{"formula": "CdHgSSe", "sg": "Cm", "case": "neutral Se vacancy (next to 1 Cd and 3 Hg), 32-atom cell, from the pure elements", "xc": "PBEsol", "E_form [eV]": 1.7}
{"formula": "TiPtSTe₃", "sg": "P3m1, trigonal", "case": "neutral S vacancy (V_{S}), 24-atom cell, chemical potentials of the pure elements", "xc": "HSE06+D3(BJ)", "remark": "doubtful: it includes the strain energy of another functional's geometry", "E_form [eV]": 2.7}